compound; symmetry; system; functional; remark; isotropic ²⁷Al hyperfine coupling a [MHz]; axial ²⁷Al hyperfine coupling b (A∥ = a + 2b) [MHz]
wurtzite AlN; P63mc; vacancy of N next to interstitial H, charge -1, spin 1/2, about C1 symmetry, nucleus: Al with 3 N at 1.90 to 1.94 Å, 3.07 Å from the atom with the most spin; HSE06; the isotropic part lacks core polarization; 199; 16.2